Calculated properties

r2SCAN gives tetragonal Gd₂CdSb₄ in P4̄m2, #115 a ΔEf of -0.8 eV atom⁻¹.
r2SCAN predicts that orthorhombic Lu₂Pt₂Al in Immm, #71 has a ΔEf of -1.2 eV atom⁻¹.